DFT results

Q: What does HSE give for the hafnium vacancy in ordered Hf0.5Zr0.5O2 (space group Pc) (spin state with total moment 0 μB for defect charge 0 and 1 μB for defect charge -1) (remark: the same atoms are lower as another defect; a lower electronic state was found; the carrier changes its orbital on the way; one vibration describes it poorly; such barriers missed their lab check, and real ones can be far lower)?
A: The Marcus barrier for electron capture in charge state 0 is 0.06 eV.

Q: What does HISS give for the scandium vacancy in bixbyite scandia (Sc site in a shell of 6 O, mean radius 2.12 Å, charge states +1 and 0 with net moments of 0 μB and 1 μB respectively) (remark: the spin is unsure; may be a broken-symmetry spin state; such barriers missed their lab check, and real ones can be far lower)?
A: The E_b (Marcus), hole capture, q = 0 is 0.00 eV.

Q: What does DD-r2SCAN give for an arsenic dopant on an oxygen site in monoclinic zirconium dioxide (space group P21/c) (4-coordinate O site, mean O–Zr bond length 2.21 Å, spin-only moments 0 μB (charge +5) and 1 μB (charge +4), charge +5 in a higher-lying local minimum) (remark: it has rearranged away from the named sites; one charge is never the lowest (negative U); an unsure charge correction; the carrier changes its orbital on the way; such barriers missed their lab check, and real ones can be far lower)?
A: The Marcus barrier for electron capture in charge state +5 is 0.31 eV.

Task: estimate the HSE result for the oxygen vacancy next to a magnesium dopant on a hafnium site in baddeleyite-type hafnia (O site in a shell of 3 Hf, mean radius 2.08 Å, charge states +2 and +1 with net moments of 0 μB and 1 μB respectively) (remark: one charge is never the lowest (negative U); the carrier changes its orbital on the way; one vibration describes it poorly; the host also self-traps holes; from an extrapolated curve; such barriers missed their lab check, and real ones can be far lower).
Answer: E_b (Marcus), hole capture, q = +1 0.36 eV

Q: What does HSE give for a carbon dopant on an oxygen site in α-aluminum oxide (N↑ − N↓ equivalent to 0 μB at q = +6 and 1 μB at q = +5, higher-lying local minimum at q = +6) (remark: it has rearranged away from the named sites; one charge is never the lowest (negative U); the same atoms are lower as another defect; an unsure charge correction; the carrier changes its orbital on the way; such barriers missed their lab check, and real ones can be far lower)?
A: The Marcus barrier for electron capture in charge state +6 is 2.20 eV, the classical hole trapping barrier from configuration-coordinate potential energy curves, defect charge +5 before capture is 0.23 eV and the E_b (Marcus), hole capture, q = +5 is 0.20 eV.